DFT results

According to HISS, a neutral In vacancy in AuInSn (space group P63mc) (24-atom cell) has an electronic density of states near the Fermi level (within about 0.4 eV) of 0.345 states/eV per atom.
According to LDA, a Mo-on-Ta substitution (Mo_Ta) (site 3 of 3) in Ta3WO6 (space group R3) (1 out of 12) has an electronic density of states near the Fermi level (within about 0.4 eV) of 0.356 states/eV per atom.
According to TM, WIr2Al8 (space group Immm) has an electronic density of states near the Fermi level (within about 0.4 eV) of 0.265 states/eV per atom.
At the GGA-PBEsol level, a neutral H interstitial in TmFe4Cu3O12 (space group Im-3) (40-atom cell) shows an electronic density of states near the Fermi level (within about 0.4 eV) of 0.784 states/eV per atom, a spin polarization P close to the Fermi level of -48.60 % and a max. atomic spin moment ms of 1.695 μ_B.
According to GGA-PBEsol, a Sn-on-In substitution (Sn_In) in HfIn2 (space group P4/mmm) (1 out of 16) has an electronic density of states near the Fermi level (within about 0.4 eV) of 0.668 states/eV per atom.
At the HSE06 level, neutral Pd on the Zn site (Pd_Zn) (site 2 of 3) in ordered Mg0.25Zn0.75Pd (space group P4/mmm) (supercell of 32 atoms) shows an electronic density of states near the Fermi level (within about 0.4 eV) of 0.173 states/eV per atom.
According to HSEsol, Cd substituting for Zn in Y2Co2Zn (space group P4/mbm) (1 in 6) (remark: doubtful: the cell isn't fully relaxed) has an electronic density of states near the Fermi level (within about 0.4 eV) of 0.489 states/eV per atom, a spin polarization P close to the Fermi level of -13.58 %, a net spin magnetisation per cell of 11.35 μ_B and a max. atomic spin moment ms of 1.688 μ_B.
At the r²SCAN+rVV10 level, a Pt-on-Pd substitution (Pt_Pd) in Ca2PdCuP2 (space group P-6m2) (1 out of 4) (remark: doubtful) shows an electronic density of states near the Fermi level (within about 0.4 eV) of 0.253 states/eV per atom.
At the LDA level, neutral Ni on the P site (Ni_P) (9-fold site) in ScNi6P4 (space group P-6m2) (supercell of 33 atoms) shows an electronic density of states near the Fermi level (within about 0.4 eV) of 0.671 states/eV per atom, a spin polarization P close to the Fermi level of -6.69 %, a net spin magnetisation per cell of 0.339 μ_B and a max. atomic spin moment ms of 0.241 μ_B.
According to HISS, Ta substituting for Ni in Ni3C (space group R-3c) (1 in 24) has an electronic density of states near the Fermi level (within about 0.4 eV) of 0.287 states/eV per atom.
According to optB88-vdW, a C-on-N substitution (C_N) in inverse perovskite Sc3InN (1 out of 8) has an electronic density of states near the Fermi level (within about 0.4 eV) of 0.450 states/eV per atom.
According to HSE06, a Hg-on-Au substitution (Hg_Au) in BaAu3Ga2 (space group P6/mmm) (1 out of 18) has an electronic density of states near the Fermi level (within about 0.4 eV) of 0.380 states/eV per atom.
According to r²SCAN+SOC, Mg3Zr2 (space group R-3m) has an electronic density of states near the Fermi level (within about 0.4 eV) of 0.712 states/eV per atom.
According to WC, BaAg4Sb2 (space group P42/mnm) has an electronic density of states near the Fermi level (within about 0.4 eV) of 0.257 states/eV per atom.
At the HSE06 level, Ag substituting for Pd in Ti2PdIn (space group P4/mmm) (1 in 8) shows an electronic density of states near the Fermi level (within about 0.4 eV) of 0.852 states/eV per atom.
At the r²SCAN level, a Nb-on-Ti substitution (Nb_Ti) in Ti2VMo2 (space group R-3m) (1 out of 14) shows an electronic density of states near the Fermi level (within about 0.4 eV) of 1.139 states/eV per atom.
At the GGA-PBEsol level, the neutral Ru vacancy (Vac_Ru) in V7Ru (space group Im-3m) (supercell of 32 atoms) shows an electronic density of states near the Fermi level (within about 0.4 eV) of 1.355 states/eV per atom.
At the r²SCAN level, the neutral Hg vacancy (V_Hg) in RhHg2 (space group P4/mmm) (supercell of 24 atoms) shows an electronic density of states near the Fermi level (within about 0.4 eV) of 0.477 states/eV per atom.
According to HSE06, a W-on-Sc substitution (W_Sc) in ScZrRh2 (space group P4/mmm) (1 out of 8) has an electronic density of states near the Fermi level (within about 0.4 eV) of 0.449 states/eV per atom.
According to HSE06, the neutral Cr vacancy (V_Cr) in MoCrC (space group P3m1) (supercell of 27 atoms) has an electronic density of states near the Fermi level (within about 0.4 eV) of 0.449 states/eV per atom.
At the HSE12s level, Hf2ZrNi2Si3 (space group C2/m) shows an electronic density of states near the Fermi level (within about 0.4 eV) of 0.384 states/eV per atom.
At the HSE12 level, a neutral Nb-on-V antisite (next to 8 V) in NbV5Mo2 (space group I4/mmm) (32-atom cell) shows an electronic density of states near the Fermi level (within about 0.4 eV) of 0.962 states/eV per atom.
According to optPBE-vdW, a Se-on-S substitution (Se_S) (site 1 of 4) in WSnS2Te2 (space group P1) (1 out of 8) has an electronic density of states near the Fermi level (within about 0.4 eV) of 0.410 states/eV per atom.
According to MS0, MgV4O10 (space group Amm2) has an electronic density of states near the Fermi level (within about 0.4 eV) of 0.175 states/eV per atom, a spin polarization P close to the Fermi level of 74.19 % and a max. atomic spin moment ms of 0.964 μ_B.
According to GGA-PBEsol, a neutral Zr-on-Pd antisite (next to 8 Pd and 4 Sc) in ScZrPd6 (space group P4/mmm) (32-atom cell) (remark: doubtful) has an electronic density of states near the Fermi level (within about 0.4 eV) of 0.375 states/eV per atom.
According to r²SCAN, the neutral Ca vacancy (V_Ca) in CaZr3N4 (space group P63/mmc) (supercell of 48 atoms) has an electronic density of states near the Fermi level (within about 0.4 eV) of 0.213 states/eV per atom.
According to HSE06, neutral Ni on the Fe site (Ni_Fe) (next to 2 Co, 4 Fe, 5 Ni and 1 Pd) in Fe6Co2PdNi3 (space group P2/m) (supercell of 24 atoms) has an electronic density of states near the Fermi level (within about 0.4 eV) of 0.365 states/eV per atom, a spin polarization P close to the Fermi level of -46.93 %, a net spin magnetisation per cell of 46.56 μ_B and a max. atomic spin moment ms of 3.329 μ_B.
According to GGA-PBEsol, HfTiV2Ge2 (space group Cmcm) has an electronic density of states near the Fermi level (within about 0.4 eV) of 0.629 states/eV per atom.
At the WC level, AgCu6 (space group R-3) shows an electronic density of states near the Fermi level (within about 0.4 eV) of 0.289 states/eV per atom.
According to r²SCAN, a W-on-Mo substitution (W_Mo) in MoAl5 (space group R-3c) (1 out of 8) has an electronic density of states near the Fermi level (within about 0.4 eV) of 0.243 states/eV per atom.
At the r²SCAN-L level, neutral H at an interstitial site (H_i) in SrMgCu2Si2 (space group P-3m1) (supercell of 24 atoms) shows an electronic density of states near the Fermi level (within about 0.4 eV) of 0.360 states/eV per atom.
According to LDA, Fe substituting for Ni in CuAl2-type Ta2Ni (space group I4/mcm) (1 in 8) has an electronic density of states near the Fermi level (within about 0.4 eV) of 0.945 states/eV per atom.